Simulation summary

Compound  Space group  System  Theory  Energy of the cheapest swap of two unlike atoms [eV]
SrCu2SnSe4  Ama2  elements: metals  r²SCAN  1.41
ordered WTe₀.₅Se₁.₅  Cmce  -  r2SCAN+rVV10  7.82